Calculated properties

Within DFT-r2SCAN, Cs$_{2}$Hg$_{3}$C$_{22}$ in C2/m, No. 12 is found to have a density of 4.92 g/cm³, an energy above competing phases of 29 meV/atom, a cohesive energy of 6.35 eV/atom and a states at Fermi level of 0.20 per eV per atom. a Zr$_{4}$Mn$_{3}$Fe$_{3}$Co$_{2}$(01$\bar{1}$8) slab in R$\bar{3}$m, No. 166 was studied in DFT-r2SCAN, where its surface energy equals 2.31 J/m².